Calculated properties

With BLYP, we obtain for ordered Si0.5Ge2.5N4 in Pm (-0.75% (010) biaxial strain) an electron effective mass of 0.31 m_e. Calculations on ordered CdCl1.5Br0.5 in P-6m2 with r2SCAN yield an electron effective mass of 0.28 m_e.